At the HSE06, as a correction to r2SCAN+rVV10 level, a (0001) slab of UY₆O₁₂ (R3̄) shows an ionisation energy by HSE06 of 7.05 eV and an electron affinity by HSE06 of 3.31 eV.
According to HSE06, as a correction to r2SCAN+rVV10, a (0001) slab of rhombohedral Bi₂Se₃ has an ionisation energy by HSE06 of 5.79 eV and an electron affinity by HSE06 at the most stable face of 5.10 eV.
At the HSE06, as a correction to r2SCAN+rVV10 level, a (0001) slab of SbSiTe₃ (R3̄) (atoms: as cut, against: water) shows an ionisation energy by HSE06 of 4.46 eV and an electron affinity by HSE06 of 3.74 eV.
At the HSE06, as a correction to r2SCAN+rVV10 level, a (010) slab of SrGe₇N₁₀ (Pc) (atoms: as cut) shows an ionisation energy by HSE06 of 4.79 eV and an electron affinity by HSE06 of 1.02 eV.
According to HSE06, as a correction to r2SCAN+rVV10, the (010) surface of CsGaS2-mC16 (C2/c) has an ionisation energy by HSE06 of 5.47 eV and an electron affinity by HSE06 at the most stable face of 0.96 eV.
At the HSE06, as a correction to r2SCAN+U+rVV10 level, a (101̄1) slab of Mn₂SrF₆ (P3̄1m) shows an ionisation energy by HSE06 of 6.61 eV and an electron affinity by HSE06 at the most stable face of 1.95 eV.
According to HSE06, as a correction to r2SCAN+rVV10, a (100) slab of GaLaSe₂ (Pmc2₁) has an ionisation energy by HSE06 of 4.63 eV and an electron affinity by HSE06 of 3.88 eV.
According to HSE06, as a correction to r2SCAN+rVV10, a (0001) slab of TlSbTe₂ (R3̄m) (remark: about 0.7 eV more on a face of like energy) has an ionisation energy by HSE06 of 3.70 eV and an electron affinity by HSE06 at the most stable face of 3.38 eV.
At the HSE06, as a correction to r2SCAN+rVV10 level, a (001) slab of InSbTe (Pnma) shows an ionisation energy by HSE06 of 5.28 eV and an electron affinity by HSE06 at the most stable face of 4.26 eV.
According to HSE06, as a correction to r2SCAN+rVV10, a (010) slab of HgMgSe₂ (Pmn2₁) has an ionisation energy by HSE06 of 6.24 eV and an electron affinity by HSE06 at the most stable face of 4.92 eV.
According to HSE06, as a correction to r2SCAN+rVV10, the (001) surface of Ba2CdGe2O7 (P-421m) (atoms: as cut) has an ionisation energy by HSE06 of 2.53 eV and an electron affinity by HSE06 of -2.14 eV.
At the HSE06, as a correction to r2SCAN+rVV10 level, a (110) slab of chalcopyrite GaCuTe₂ shows an ionisation energy by HSE06 of 5.14 eV and an electron affinity by HSE06 at the most stable face of 3.74 eV.